Computed values

- protactinium iridium boride Pa₂Ir₆B (space group Fm3̄m): DFT (PBEsol) bulk modulus 280 GPa
- Mn3Co4Si (space group I4/mmm), (114) surface: r2SCAN meta-GGA work function 4.50 eV
- cesium tungsten oxide CsW₂O₆ (space group Fd3̄m), (210) surface: r2SCAN meta-GGA surface energy 0.63 J/m2
- LiBiBr4 (space group C2/m): r2SCAN+rVV10 density 4.96 g/cm³, energy above competing phases 17 meV/atom, cohesive energy 2.79 eV/atom
- radium bismuth oxide Ra₃Bi₂O₈ (space group R3̄m): r2SCAN meta-GGA electronic permittivity by r2SCAN 4.04
- K₂ZrGe₂O₇ (space group C2/c): HSE06 hybrid DFT net magnetic moment 0.00 μB/atom
- vanadium nickel germanide VNi₁₂Ge₃ (space group P4/mmm): r2SCAN+rVV10 shear modulus 106 GPa, Young's modulus 275 GPa
- Ta₄NiAl intermetallic (space group P4/nbm): r2SCAN meta-GGA density 13.76 g/cm³, energy above competing phases 57 meV/atom, cohesive energy 6.90 eV/atom, states at Fermi level 0.66 per eV per atom
- MnFeGa₂ intermetallic (space group P4/mmm), (111) surface: r2SCAN meta-GGA (remark: on (111), C next to Fe and Mn, H to Fe, Ga and Mn) energy of CH4's fragments side by side in r2SCAN 0.74 eV
- AlTeI (space group P2₁/c): HSE06 hybrid DFT calculated band gap 3.21 eV
- calcium-ferrite-type CaGa₂O₄ (space group Pnma), Cu incorporated on the Ga sublattice (Cu_Ga): r2SCAN, against HSE06's band edges defect's donor level, below the conduction-band bottom 4.10 eV, defect's acceptor level, above the valence-band top 2.48 eV, defect's deepest level, from the nearer band edge 2.48 eV
- potassium barium iodide K₄BaI₆ (space group Cmcm): HSE06 hybrid DFT calculated least direct gap 4.75 eV, calculated band gap with spin-orbit coupling 4.32 eV
- Zr₃Ru₄In intermetallic (space group Im3̄m): r2SCAN meta-GGA density 9.72 g/cm³, energy above competing phases -45 meV/atom, cohesive energy 6.21 eV/atom, states at Fermi level 0.30 per eV per atom
- Sc2ZnN (space group Cmcm), (130) surface: r2SCAN meta-GGA surface energy 1.47 J/m2
- Zn₂TeSe(112̄0) surface (space group R3m): r2SCAN+rVV10 semilocal electron affinity 4.26 eV, semilocal ionisation energy 5.29 eV
- ZrNbAg intermetallic (space group P4/nmm): r2SCAN meta-GGA bulk modulus 130 GPa
- aluminum arsenide AlAs, (110) surface: r2SCAN meta-GGA semilocal electron affinity 3.77 eV, semilocal ionisation energy 5.59 eV; vs observed: AlAs (F-43m): ionisation energy = 6 eV; AlAs (zincblende, F-43m): electron affinity = 3.5 eV (298 K)
- C₄H₂O₃ (space group P2₁2₁2₁): HSE06 hybrid DFT calculated least direct gap 4.40 eV
- manganese titanium selenide MnTiSe₄ (space group P2/m): r2SCAN+rVV10 (remark: the magnetic order is undecided) net magnetic moment 0.51 μB/atom
- Aurivillius-phase CaBi₂Ta₂O₉ (space group Cmc2₁), neutral missing O atom (v_O), O-rich conditions: r2SCAN meta-GGA formation energy 3.88 eV
- Nd5Ge3C (space group P-31m): r2SCAN meta-GGA (remark: 4f moments left out; the magnetic order is undecided) largest atomic moment 0.06 μB, magnetisation 0.04 T, size of the spin polarisation at Fermi level 3 %
- Mg₂CdSeS₂ (space group Cmc2₁): r2SCAN meta-GGA volume 24.6 Å³/atom
- titanium vanadium oxide Ti₂VO₅ (space group C2/c): HSE06 hybrid DFT calculated band gap 1.32 eV
- SrPdIn intermetallic (space group Pnma), (101) surface: r2SCAN+rVV10 work function 2.80 eV
- CaGeO₃(130) surface (space group Cmcm), atoms: as cut: r2SCAN+rVV10 semilocal ionisation energy 5.17 eV, semilocal electron affinity 1.68 eV
- Fe₃Ir₁₃ intermetallic (space group Im3̄m), elements: metals: r2SCAN meta-GGA energy of the cheapest swap of two unlike atoms -0.18 eV
- CdIn₂GeN₄ (space group Pmn2₁): r2SCAN meta-GGA formation energy -0.11 eV/atom
- L10 MnGa (space group P4/mmm), (101) surface: the study of adsorption in BEEF-vdW (on RPBE's structures) spread of the adsorption energy of O over BEEF-vdW's ensemble 0.26 eV, spread of the adsorption energy of N over BEEF-vdW's ensemble 0.29 eV, spread of the adsorption energy of N less that of O over BEEF-vdW's ensemble 0.21 eV
- CrCd₁₆Sn₁₅As₂₄P₈ (space group P1): r2SCAN+rVV10 bulk modulus 60 GPa
- bismuth magnesium oxide Bi₂MgO₅ (space group Pbca): r2SCAN meta-GGA net magnetic moment 0.00 μB/atom
- LiNdGeO₄(001) surface (space group Pbcn): r2SCAN meta-GGA (remark: 4f levels left out) ionization energy 7.36 eV
- Bi₁₆ZrO₁₉(SO₃)₇ (space group P1): HSE06 hybrid DFT calculated least direct gap 3.66 eV, calculated band gap with spin-orbit coupling 3.06 eV, density 7.08 g/cm³, energy above competing phases 107 meV/atom